Q: What does r2SCAN give for Ba4Ir3O12Ti in R-3m, rhombohedral?
A: The bulk modulus is 141 GPa.

Task: estimate the r2SCAN result for ordered BaMgSn0.5Si0.5 in P4mm, tetragonal.
Answer: ε_1 at 633 nm 14 and ε_2 at 633 nm 23

Q: What does r2SCAN give for Al4Ca3O10Zn in Pca2_1, orthorhombic?
A: The elastic modulus c44 is 61.6 GPa, the elastic modulus c55 is 59.1 GPa and the elastic modulus c66 is 50.1 GPa.

Task: estimate the r2SCAN result for Ca2Co2Ir3B4 in Fmmm.
Answer: ε_1 at 633 nm 2.3 and ε_2 at 633 nm 17

Q: What does r2SCAN give for PdRu4Sc5 in P4/mmm, tetragonal?
A: The absorptive part of the interband relative permittivity at 0.5 eV is 56, the absorptive part of the interband relative permittivity at 0.75 eV is 23, the absorptive part of the interband relative permittivity at 1 eV is 15, the absorptive part of the interband relative permittivity at 1.25 eV is 11, the absorptive part of the interband relative permittivity at 1.5 eV is 11 and the absorptive part of the interband relative permittivity at 2 eV is 11.

Task: estimate the r²SCAN+rVV10 result for AgK2Sb in Cmcm, orthorhombic.
Answer: density of states effective mass for electrons 0.51 m0, conduction band effective density of states N_c at 300 K 9.2e+18 cm^-3, energy of the next conduction band above the lowest one 0.22 eV, effective mass (holes) 2.0 m0, density of states effective mass of holes 1.9 m0 and valence-band effective DOS at 300 K 6.7e+19 cm^-3

Q: What does r2SCAN give for AuCr4S8 in F-43m, cubic?
A: The magnetic moment on the gold atom is -0.19 μB and the magnetic moment on the chromium atom is 2.57 μB.

Q: What does r2SCAN give for LaPt2TiZn in I-4m2, tetragonal?
A: The magnetization is 0.061 T and the spin polarization at E_F is 21 %.

Q: What does r²SCAN+rVV10 give for ordered Rb0.5Na0.5NpBr4 in P-1, triclinic?
A: The electron mass parallel to the c-axis is 12 m0.

Task: estimate the r²SCAN+U result for Cd2NaO6Pu in R3, rhombohedral.
Answer: mean atomic volume 14 Å3/atom

Q: What does r²SCAN+rVV10 give for the 121Sb Mössbauer spectrum of BaSbTe3 in P212121?
A: The average isomer shift relative to InSb is -5.63 mm/s.

Task: estimate the r²SCAN+rVV10 result for AsBi2TeY4 in P2/m, monoclinic.
Answer: absorptive part of the interband relative permittivity at 3 eV 12 and absorptive part of the interband relative permittivity at 5 eV 9.8

Q: What does r2SCAN give for CGaTi3 in Cmmm, orthorhombic?
A: The Drude plasma frequency is 2.06 eV, the rms Fermi velocity ⟨v_F²⟩^(1/2) is 2.09 ×10⁵ m/s, the ρ_0λ product is 26.1 ×10⁻¹⁶ Ω m², the lowest plasma frequency ω_p is 1.88 eV, the maximum plasma energy ħω_p is 2.33 eV and the ρ × λ (best axis) is 21.5 ×10⁻¹⁶ Ω m².

Q: What does r2SCAN give for Nb2RuTa2 in I4/mmm, tetragonal?
A: The mean atomic volume is 17 Å3/atom.

Task: estimate the r²SCAN+U+rVV10 result for Cl6K2MnNa in I4/m, tetragonal.
Answer: effective mass of electrons in the (001) plane 6.7 m0 and electron mass parallel to the c-axis 18 m0

Q: What does r2SCAN give for BTiW in Cmcm, orthorhombic?
A: The nearest-neighbour B–B distance is 1.82 angstrom, the shortest Ti–B bond length is 2.37 angstrom and the shortest W–B bond length is 2.47 angstrom.